First-principles data

compound & system & method & remark & H(products) − H(reactants) at 298 K [kJ mol⁻¹] \\
\hline
gas-phase abstraction Cu(P(CH3)3)Cp + NH2 → Cu(P(CH2)(CH3)2)Cp + NH3 & - & PBE0-D3(BJ)//ωB97X-D3(BJ) & the same calculation in ωB97M-V missed its lab check on transition metals' reaction enthalpies & -30.2 \\
abstraction reaction W(CH$_3$)$_6$ + Cl → W(CH$_2$)(CH$_3$)$_5$ + HCl in the gas phase & - & PW6B95-D3(BJ)//ωB97X-D3(BJ) & the same calculation in ωB97M-V missed its lab check on transition metals' reaction enthalpies; a species has a lower, rearranged form & -28.2 \\
gas-phase ligand exchange TiH(N(CH3)2)2Cl + SiH4 → TiH2(N(CH3)2)2 + SiH3Cl & - & CCSD(T)//ωB97X-D3(BJ) & not checked against measurements & 137.8 \\
insertion reaction SiF$_4$ + GeH$_2$ → GeH$_2$FSiF$_3$ in the gas phase & - & PBE0-D3(BJ)//ωB97X-D3(BJ) & - & -78.4 \\
gas-phase ligand exchange SnCl$_2$ + HN(CH$_3$)$_2$ → Sn(N(CH$_3$)$_2$)Cl + HCl & - & PW6B95-D3(BJ)//ωB97X-D3(BJ) & - & 75.5 \\
insertion reaction In(CH$_3$)$_3$ + SiHCl → In(SiHClCH$_3$)(CH$_3$)$_2$ in the gas phase & - & PW6B95-D3(BJ)//ωB97X-D3(BJ) & - & -237.6 \\
the gas-phase abstraction Cu(acac)2 + Cl → Cu(CH3C(O)CHC(CH2)O)(acac) + HCl & acac: acetylacetonate & r2SCAN-D4//ωB97X-D3(BJ) & the same calculation in ωB97M-V missed its lab check on transition metals' reaction enthalpies & -55.7 \\
the gas-phase protolysis TaClF4 + HCl → TaCl2F3 + HF & - & CCSD(T)//ωB97X-D3(BJ) & the same calculation in ωB97M-V missed its lab check on transition metals' reaction enthalpies & 30.5 \\
insertion reaction WOF$_4$ + SiHCl → WO(SiHClF)F$_3$ in the gas phase & - & CCSD(T)//ωB97X-D3(BJ) & the same calculation in ωB97M-V missed its lab check on transition metals' reaction enthalpies & -192.3 \\
gas-phase protolysis Ti(N(CH3)2)2Cl2 + HCOOH → Ti(N(CH3)2)2(HCOO)Cl + HCl & - & PW6B95-D3(BJ)//ωB97X-D3(BJ) & the same calculation in ωB97M-V missed its lab check on transition metals' reaction enthalpies & 13.5 \\
gas-phase reaction of Sb(N(CH$_3$)$_2$)3 with atomic hydrogen to form Sb(CH$_3$NCH$_2$)(N(CH$_3$)$_2$)2 and H$_2$ & - & PBE0-D3(BJ)//ωB97X-D3(BJ) & - & -52.9 \\
gas-phase protonolysis CrO$_2$Cl$_2$ + HN(CH$_3$)$_2$ → CrO$_2$(N(CH$_3$)$_2$)Cl + HCl & - & CCSD(T)//ωB97X-D3(BJ) & the same calculation in ωB97M-V missed its lab check on transition metals' reaction enthalpies & -41.2 \\